Computed values

GaMgNi₂ [Fm3̄m, No. 225] by r²SCAN -> calculated band gap 0.00 eV
F₆K₂NaNi [I4/mmm, No. 139] by r²SCAN -> energy of formation -2.70 eV per atom
Ba₂NiO₆Tc [P6₃mc, No. 186] by r2SCAN+U -> volume 13.6 Å³ per atom
RbF·2H₂O [Fmm2, No. 42] by r²SCAN -> energy of formation -1.50 eV per atom
Al₃BN₄ [Pm, No. 6] by r²SCAN -> density 3.31 g/cm³, energy above competing phases 231 meV/atom, cohesive energy 5.85 eV/atom
InK₃P₂ [Ibam, No. 72] by r²SCAN -> net moment 0.00 μB per atom
Fe2GaMoO6 [R3] by r2SCAN+U -> volume 10.5 Å³ per atom
HS₄ScSi [Cm, No. 8] by r2SCAN+rVV10 -> energy of formation -1.07 eV per atom